First-principles data

[VASP (PBEsol with hybrid band edges)] BAs:Be ([Be] = 10^18.45 cm⁻³, growth temperature 900 °C, anion share 1) (remark: an upper limit): log₁₀ of the charge carried by compensating defects in e per cm³ = 12
[VASP (PBEsol with hybrid band edges)] BP–BAs alloy (40% BAs) doped with Be to 10^16.8 cm⁻³, grown at 900 °C, anion share 0 and a hydrogen partial pressure of 10^−3 bar, with a post-growth anneal at 575 °C (remark: an upper limit): log₁₀ of the charge carried by compensating defects in e per cm³ = 12
[VASP (PBEsol with hybrid band edges)] 10^20.01 cm⁻³ Ga-doped germanium grown at a temperature of 750 °C: log₁₀ of the charge carried by compensating defects in e per cm³ = 12.68
[VASP (PBEsol with hybrid band edges)] MoS2:P ([P] = 10^17.85 cm⁻³, growth temperature 680 °C, anion share 0.65) (remark: an upper limit): log₁₀ of the charge carried by compensating defects in e per cm³ = 12
[VASP (PBEsol)] GaAs–GaP alloy (50% GaP) doped with Zn to 10^17.45 cm⁻³, grown at 550 °C, anion share 0.45 and a hydrogen partial pressure of 10^−1 bar, with a post-growth anneal at 550 °C (remark: an upper limit): log₁₀ of the charge carried by compensating defects in e per cm³ = 12
[HSE (33% exact exchange) defect energies in mass action] GaP:Be ([Be] = 10^15.6 cm⁻³, growth temperature 750 °C, anion share 0) (remark: an upper limit): log₁₀ of the charge carried by compensating defects in e per cm³ = 12
[our DFT code (r2SCAN)] GaP:Zn ([Zn] = 10^17.24 cm⁻³, growth temperature 650 °C, anion share 0.5) (remark: an upper limit): log₁₀ of the charge carried by compensating defects in e per cm³ = 12
[our DFT code (r2SCAN)] GeO2 doped to 10^15.1 cm⁻³ with gallium, grown at 950 °C in 10^0 bar of hydrogen with the anion chemical potential a fraction 0.9 of the way from the anion-poor to the anion-rich limit, and subsequently annealed at 950 °C (remark: hydrogen from H2 or its compound with the anion, whichever gives it the lower chemical potential; an upper limit): log₁₀ of the charge carried by compensating defects in e per cm³ = 12
[VASP (PBEsol with hybrid band edges)] BP with 15% BAs, doped with 10^17.3 cm⁻³ Be, grown at 900 °C with anion share 0.1 and 10^−1 bar of hydrogen, annealed at 700 °C (remark: an upper limit): log₁₀ of the charge carried by compensating defects in e per cm³ = 12
[VASP (PBEsol)] CuAlO2 (dopant: Mg, doping density: 10^20.3/cm³, growth: 630 °C at anion share 0.6 and Cu share 1) (remark: an upper limit): log₁₀ of the charge carried by compensating defects in e per cm³ = 12
[our DFT code (r2SCAN)] InAs–GaAs alloy (47% GaAs) doped with Zn to 10^16.1 cm⁻³, grown at 750 °C, anion share 0.2 and a hydrogen partial pressure of 10^−1 bar, with a post-growth anneal at 400 °C (remark: an upper limit): log₁₀ of the charge carried by compensating defects in e per cm³ = 12
[VASP (PBEsol with hybrid band edges)] WS2 grown at 1000 °C with anion share 0.9, incorporating 17% WSe2 and 10^20.49 niobium atoms per cm³ (remark: an upper limit): log₁₀ of the charge carried by compensating defects in e per cm³ = 12
[HSE06 defect energies in mass-action equilibrium] Cu2O doped to 10^19.6 cm⁻³ with lithium, grown at 990 °C in 10^0 bar of hydrogen with the anion chemical potential a fraction 0.45 of the way from the anion-poor to the anion-rich limit, and subsequently annealed at 900 °C (remark: hydrogen from H2 or its compound with the anion, whichever gives it the lower chemical potential): log₁₀ of the charge carried by compensating defects in e per cm³ = 14.74
[HSE (33% exact exchange) defect energies in mass action] ZnTe (P doping 10^17.5/cm³, S doping 10^17.5/cm³, growth temp. 700°C, anion share 0.5) (remark: an upper limit): log₁₀ of the charge carried by compensating defects in e per cm³ = 12
[HSE (25% exact exchange in Si, 33% in Ge) defect energies in mass action] 10^18.9 cm⁻³ Ga-doped silicon grown at a temperature of 1000 °C (remark: an upper limit): log₁₀ of the charge carried by compensating defects in e per cm³ = 12
[VASP (PBEsol)] CuGaO2 (dopant: Mg, doping density: 10^20.7/cm³, growth: 630 °C at anion share 0 and Cu share 1) (remark: an upper limit): log₁₀ of the charge carried by compensating defects in e per cm³ = 12